{"compound": "(110)-oriented ordered Mg0.5Zn0.5Pd surface", "space_group": "Fm-3m", "method": "r2SCAN", "electron work function [eV]": 4.32}
{"compound": "BaAu2", "space_group": "P6/mmm", "system": "(10-11) surface", "method": "r2SCAN", "electron work function [eV]": 2.83}
{"compound": "(211)-oriented AcTe surface", "space_group": "Pm-3m", "method": "r2SCAN+rVV10", "electron work function [eV]": 2.62}
{"compound": "B2 ScZn", "space_group": "Pm-3m", "system": "(110) surface", "method": "PBE", "electron work function [eV]": 3.86}
{"compound": "(101)-oriented La2Ru surface", "space_group": "Pnnm", "method": "PBE", "electron work function [eV]": 2.61}
{"compound": "(331)-oriented LiYPd2 surface", "space_group": "Fm-3m", "method": "r2SCAN", "electron work function [eV]": 3.47}
{"compound": "(310)-oriented Yb2Pd2Cd surface", "space_group": "P4/mbm", "method": "r2SCAN", "electron work function [eV]": 3.48}
{"compound": "BaIr2B2", "space_group": "I4/mmm", "system": "(001) surface", "method": "r2SCAN+rVV10", "electron work function [eV]": 2.27}
{"compound": "(011)-oriented ReRh surface", "space_group": "Pmma", "method": "r2SCAN", "electron work function [eV]": 4.84}
{"compound": "(010)-oriented CrB-type ZrAl surface", "method": "r2SCAN", "electron work function [eV]": 3.14}
{"compound": "(110)-oriented LuRh2Sb surface", "space_group": "Fm-3m", "method": "r2SCAN", "electron work function [eV]": 3.63}
{"compound": "(211)-oriented Th3Ir surface", "space_group": "Pm-3m", "method": "PBE", "electron work function [eV]": 2.97}
{"compound": "(010)-oriented Pt3In8 surface", "space_group": "Cmmm", "method": "PBE", "electron work function [eV]": 3.67}
{"compound": "(011)-oriented BaPd2Si surface", "space_group": "Pnma", "method": "r2SCAN", "electron work function [eV]": 1.84}
{"compound": "(100)-oriented YThN2 surface", "space_group": "I41/amd", "method": "r2SCAN", "electron work function [eV]": 2.17}
{"compound": "(001)-oriented CsIrGe surface", "space_group": "I4/mmm", "method": "r2SCAN", "electron work function [eV]": 1.71}
{"compound": "(001)-oriented MgPt2Au surface", "space_group": "P2/m", "method": "r2SCAN", "electron work function [eV]": 5.36}
{"compound": "(001)-oriented Mg2Ga surface", "space_group": "I4/mmm", "method": "r2SCAN", "electron work function [eV]": 3.53}
{"compound": "(20-23)-oriented AcGaGe surface", "space_group": "P6/mmm", "method": "r2SCAN", "electron work function [eV]": 3.56}
{"compound": "(110)-oriented LaIr surface", "space_group": "P4/mmm", "method": "r2SCAN+rVV10", "electron work function [eV]": 3.09}
{"compound": "(001)-oriented BaMg2Si2 surface", "space_group": "I4/mmm", "method": "PBE", "electron work function [eV]": 2.51}
{"compound": "CaZnSi", "space_group": "P-6m2", "system": "(0001) surface", "method": "r2SCAN", "electron work function [eV]": 1.54}
{"compound": "(101)-oriented AuO2 surface", "space_group": "P42/mnm", "method": "r2SCAN", "electron work function [eV]": 7.40}
{"compound": "(100)-oriented RhPtGe surface", "space_group": "Pnma", "method": "r2SCAN", "electron work function [eV]": 4.99}